[PBE+rVV10L] Bi2Se2Te, freestanding sheet, parallel-stacked bilayer, Se on top of Te: ionization potential (IP) = 5.52 eV
[PBE+rVV10L] trigonal WMoSeSTe2 [P3m1, no. 156], 1/1 SL: directionally averaged hole effective mass (harmonic mean) = 1.131 m_0
[PET-OMAD-S (machine-learned potential)] trigonal HfMoCN [P3m1, no. 156], 1/1 SL: atomic volume = 11.1 Å³/atom
[PBEsol] monoclinic ordered MnAs0.5P0.5 [P2_1/c, no. 14], 2/2 SL (remark: doubtful): mean density of states in a window of roughly ±0.4 eV centred on E_F = 0.651 states/eV per atom, electron spin polarization in an energy window around E_F = -36.02 %
[PBE+D3(BJ)+U] tetragonal HgZnSiSe4 [I-4, no. 82]: conduction-band effective mass = 0.14 m_0
[PBEsol] tetragonal CuNiMnIn [P4/mmm, no. 123], 2/2 SL: atomic volume = 13.7 Å³/atom
[PET-OMat-S+D3(BJ) (machine-learned potential)] rhombohedral Mo2S2TeSe [R3m, no. 160], 1/1 SL: atomic volume = 19.4 Å³/atom
[r2SCAN] Mg2Zn2S3Se [Cm], 2 + 2 superlattice: ρ = 3.367 g/cm^3, mean NN distance = 2.380 angstrom, a-axis length = 13.12 angstrom, unit-cell parameter b = 3.951 angstrom, c-axis length = 6.845 angstrom, lattice parameter β (conventional cell) = 99.88 degrees
[PBEsol] tetragonal Fe2Ni2Co [P4/m, no. 83], 1/1 SL: net magnetic moment μ = 1.59 μB per atom
[LDA] GeBrI, freestanding sheet, double layer, interlayer rotation 180°, I at the Ge top site (remark: doubtful): EA = 4.88 eV
[PBEsol] hexagonal HfTaNb2C4 [P-6m2, no. 187], 1/1 SL: mean density of states in a window of roughly ±0.4 eV centred on E_F = 0.322 states/eV per atom
[PET-MAD-S 1.6 (machine-learned potential)] trigonal ScAlB2N4 [P3m1, no. 156], 3/3 SL: heat of formation = -0.95 eV per atom
[PBE] cubic SrTiO3 [Pm-3m] (remark: doubtful): directionally averaged hole effective mass (harmonic mean) = 1.171 m_0
[PBEsol] orthorhombic YIrAl [Imma, no. 74]: computed E_g = 0.00 eV
[PBEsol] rhombohedral Bi2ScAlO6 [R3m, no. 160], 1/1 SL: heat of formation = -2.31 eV per atom
[LDA] InGaSe2, sheet, two layers, turned 180°, Se over In: computed E_g = 1.08 eV
[PBE+D3(BJ)] MoSSe, freestanding sheet, double layer, interlayer rotation 180°, S at the Mo top site (remark: doubtful): EA = 3.58 eV
[PET-OMAD-S+D3(BJ) (machine-learned potential)] LiGaSeS [P2/m], 1 + 1 superlattice: heat of formation = -0.92 eV per atom
[PBE] monoclinic HfZrTi2Si2Ge2 [Pm, no. 6], 2/2 SL: heat of formation = -0.74 eV per atom
[r²SCAN+rVV10] Re2SSeTe2 [P3m1]: mean density of states in a window of roughly ±0.4 eV centred on E_F = 0.734 states/eV per atom
[GW (G0W0 from PBE)] rock-salt cesium chloride: computed E_g = 7.54 eV [lab value: CsCl (Pm-3m): band gap = 8.4 eV (approximate, exciton absorption not clearly separated, optical absorption)]
[PET-OMAD-S (machine-learned potential)] Sc2InN3 [Immm]: atomic volume = 11.6 Å³/atom
[r2SCAN] tetragonal ordered Al0.5Ga0.5N [P-4m2, no. 115], 4/4 SL: ρ = 4.752 g/cm^3, mean NN distance = 1.916 angstrom, a-axis length = 3.137 angstrom, c-axis length = 17.71 angstrom, average distance from Al to its 4 nearest neighbors = 1.899 angstrom, average distance from Ga to its 4 nearest neighbors = 1.941 angstrom
[MACE-MPA-0 (machine-learned potential)] Hf2Ti2CN [I-4m2], 1 + 1 superlattice: atomic volume = 14.4 Å³/atom